DFT results

gas-phase reaction ZnH(iPr) → ZnH2 + propene by CCSD(T)//PBE0-D3(BJ) (remark: not checked against measurements) → enthalpy of activation, ΔH‡, at T = 298 K for one step 181.8 kJ mol⁻¹
formation of RuH(C₆H₆)(NH₂) from Ru(C₆H₆) and NH₃ by gas-phase oxidative addition by CCSD(T)//ωB97X-D3(BJ) (ωB97X-V for some structures) (remark: the same calculation in ωB97M-V missed its lab check on activation energies; its basis overbinds saddles with such heavy atoms, so the barrier is probably too low) → activation enthalpy at 298 K relative to the separated reactants on the singlet surface 1.7 kJ mol⁻¹
gas-phase reaction SiMe4 + HF → SiMe3F + CH4 by r²SCAN-D4//PBE0-D3(BJ) (remark: not checked against measurements; the barrier from the reactants' complex may be much higher) → one-step barrier height in enthalpy at 298 K with respect to the free reactants 126.3 kJ mol⁻¹
gas-phase reaction Sc(Me-amd)3 → Sc(CH3NC(CH2)NCH3)(Me-amd) + HMe-amd, HMe-amd: N,N'-dimethylacetamidine, Me-amd: N,N'-dimethylacetamidinate by rev-vdW-DF2//PBE0-D3(BJ) (remark: the same calculation in ωB97M-V missed its lab check on main-group barriers; the saddle lies below the separated products) → ΔH‡ at 298 K for one step 143.1 kJ mol⁻¹